First-principles data

Formula	Space group	Functional	E$_{form}$ [eV/atom]
TiNbGe	I4/mmm	r²SCAN	-0.58
Cs2Zr(AsO4)2	P-3	r²SCAN	-2.19
Cs$_{3}$NbTeS$_{3}$	R3m	r2SCAN+rVV10	-1.36
Ti4GaAl	C2/m	r²SCAN	-0.35
Hf2V4Si3C3	C2/c	r²SCAN	-0.70
C$_{10}$H$_{6}$Br$_{4}$Cl$_{2}$HgN$_{2}$	P$\bar{4}$b2	r2SCAN+rVV10	-0.05
RuSn	Pm$\bar{3}$m	r²SCAN	-0.06
Ba$_{2}$RhAg	P2$_{1}$/m	r²SCAN	-0.23
TaIr	Pmma	r²SCAN	-0.64
CoNi12Ge3	P4/mmm	r²SCAN	-0.17
K$_{4}$Y$_{3}$ScS$_{8}$	R$\bar{3}$m	r2SCAN+rVV10	-2.16
Cs4PuCl7	C2/m	r2SCAN+rVV10	-2.34
BaMn(SO$_{4}$)$_{2}$	C2/m	r2SCAN+U	-2.18
FePt$_{6}$Al	P4/mmm	r²SCAN	-0.51
Ca$_{2}$NiSi	Amm2	r²SCAN	-0.41
VPt	P4/mmm	r²SCAN	-0.64
CrRh$_{4}$Zn$_{3}$	P4/mmm	r²SCAN	-0.40
Ti$_{2}$AgAu	P4mm	r²SCAN	-0.26
CeCm$_{3}$N$_{4}$	Cmmm	r²SCAN	-1.60
Nb$_{3}$WMo$_{4}$	P4/mmm	r²SCAN	-0.12
PbMn$_{5}$Br$_{12}$	C2/m	r2SCAN+U+rVV10	-1.21
Ca3Cu2Ge3	Cmcm	r²SCAN	-0.56
CsTlTe	C2/m	r2SCAN+rVV10	-0.80
PdAl$_{5}$	I4/mcm	r²SCAN	-0.31
K$_{2}$AgSrCl$_{5}$	Cmc2$_{1}$	r2SCAN+rVV10	-2.12
CaLa$_{5}$	P4/mmm	r²SCAN	0.00
Li$_{3}$Pa$_{3}$VSe$_{8}$	R$\bar{3}$m	r²SCAN	-1.47
Cs$_{3}$MgF$_{5}$	I4/mcm	r²SCAN	-3.19
Pd2HfAl	P63/mmc	r²SCAN	-0.84
rhombohedral UAc₃Na₃S₈	R3̄m, rhombohedral	r2SCAN+rVV10	-2.03
Rb$_{2}$SrMgI$_{6}$	R$\bar{3}$	r2SCAN+rVV10	-1.61
La$_{2}$Mg$_{4}$PdPt	Amm2	r²SCAN	-0.65